Simulation summary

Cu2CdSiS4 (space group Pmn21), Zr substituting for Cu, 25% Zr
functional: r2SCAN
⟨d⟩ from the doped site to its 4 NNs: 2.614 Å
change in cell volume per atom: 5.261 %